First-principles data

r²SCAN-L predicts that monoclinic PtPd3Te8 (C2/m) has a DOS near EF (about ±0.4 eV) of 0.457 states/eV per atom. DFT-r2SCAN gives a (001)-oriented surface of tetragonal Ba7GaBi2O2 (I4/mmm) (14.4 Å film) an average distance from each atom to its closest neighbor of 2.967 Å, a distance between the top and bottom atomic planes of the slab of 11.36 Å and a shortest interatomic contact of 2.683 Å. r²SCAN+D3(BJ) predicts that monoclinic ordered ZrSe1.5Te0.5 (Cc) has an enthalpy of formation of -1.43 eV/atom. HSE12s predicts that tetragonal FePd2Ni5 (I4/mmm) (remark: doubtful: the cells may be in different spin or electronic states, so their differences needn't come from the stated change) has a magnetization M of 1.01 μB/atom. DFT-r2SCAN gives a neutral Ru vacancy (next to 2 Co, 2 Nb, 4 Ru and 6 Ti) in Ti3NbRu3Co (Amm2) (32-atom cell) an avg. 1NN radial relaxation around the defect (+ outward, − inward) of -0.032 Å and a maximum atomic displacement in the host lattice of 0.093 Å. r²SCAN+rVV10 predicts that the (110) surface of MnCoO4 (Imma) (6.0 Å film) has a magnetization M of 0.89 μB/atom. DFT-r2SCAN predicts that tetragonal Y5PdTe4 (I4/m) has an enthalpy of formation of -1.42 eV/atom. DFT-HSE06 predicts that HgZn4STe4 (Cm) has a calculated maximum bandgap in the neighbourhood of the Fermi energy of 1.526 eV and a calculated occupied-unoccupied gap of 1.526 eV.